DFT-PBEsol run on orthorhombic BaCoGa4 (Pmma), copper on the cobalt site (Cu_Co), substitution level 1/4 finished: substitution energy E_sub = 0.42 eV
SevenNet-0+D3(BJ) (machine-learned potential) run on Ba2ZnAs2 (C2/c), Ga substituting for Zn, 1 in 6 finished: substitution energy E_sub = -0.04 eV
MACE-MPA-0 (machine-learned potential) run on chalcopyrite As2CdSn, tungsten on the cadmium site (W_Cd), substitution level 1/8 finished: substitution energy E_sub = 2.69 eV
DFT-r2SCAN run on tetragonal Al3NiPt2 (P-4m2), zinc on the platinum site (Zn_Pt), substitution level 1/8 finished: substitution energy E_sub = 2.34 eV
PET-OMat-S (machine-learned potential) run on orthorhombic Co5Mo2Rh (Amm2), tantalum on the molybdenum site (Ta_Mo) (site 1 of 2), substitution level 1/8 finished: substitution energy E_sub = -0.84 eV
MS-PBEl run on orthorhombic N2PZr4 (Cmcm), carbon on the nitrogen site (C_N), substitution level 1/8 (remark: doubtful: it includes the strain energy of another functional's geometry) finished: substitution energy E_sub = 1.23 eV
DFT-HSE06 run on monoclinic O8Ta2Zn3 (C2/c), bromine on the oxygen site (Br_O) (site 3 of 4), substitution level 1/16 (remark: doubtful: it includes the strain energy of another functional's geometry) finished: substitution energy E_sub = 5.51 eV
mBEEF run on triclinic C6Ge3Si5 (P1), nitrogen on the carbon site (N_C) (site 6 of 6), substitution level 1/12 (remark: doubtful: it includes the strain energy of another functional's geometry) finished: substitution energy E_sub = 0.03 eV
r²SCAN-L run on trigonal CMo2 (P-31m), copper on the molybdenum site (Cu_Mo), substitution level 1/18 (remark: doubtful: it includes the strain energy of another functional's geometry) finished: substitution energy E_sub = 1.24 eV
DFT-r2SCAN run on Ba2Pt4Ga3Sb (C222), Y substituting for Ba, 1 in 6 finished: substitution energy E_sub = -0.18 eV
DFT-PBEsol run on CuPt-ordered AsIn2P, zinc on the indium site (Zn_In) (next to 3 As and 1 P), substitution level 1/14 finished: substitution energy E_sub = 0.51 eV
DFT-HSE06 run on monoclinic GeIn2O7Si (Cm), cadmium on the indium site (Cd_In), substitution level 1/6 (remark: doubtful: it includes the strain energy of another functional's geometry) finished: substitution energy E_sub = 3.82 eV